DFT results

H atom transfer from adsorbed HCN to the Al-terminated NiAl(100) surface, leaving CN* by harmonic transition-state theory on r2SCAN+rVV10//rev-vdW-DF2 (remark: the same calculation in rev-vdW-DF2 missed its lab check on barriers) -> lg(k_fwd/s⁻¹) at 200 °C 2.8, lg(k_fwd/s⁻¹) at 300 °C 4.8, lg(k_fwd/s⁻¹) at 400 °C 6.1, base-10 logarithm of the per-site reverse rate constant in s⁻¹ at 300 °C and unit coverages 4.8, log10 of the reactive sticking probability at 300 °C 0.0